First-principles data

We ran HSE on Ag3Al2GaO6 (C2/m) (remark: doubtful: it includes the strain energy of another functional's geometry) and found that its enthalpy of mixing ΔH_mix from the R-3m end members AgAlO2 and AgGaO2 is 4.398 meV per atom.
We ran vdW-DF2 on Ag3AlGa2O6 (C2/m) and found that its enthalpy of mixing ΔH_mix from the R-3m end members AgAlO2 and AgGaO2 is 3.578 meV per atom.